Calculated properties

We ran WC on HfZrTi2Ge4Si4 (C2) (remark: doubtful: it includes the strain energy of another functional's geometry) and found that its formation energy referenced to the C2 phases of HfTiGe2Si2 and ZrTiGe2Si2 is -0.060 meV/atom.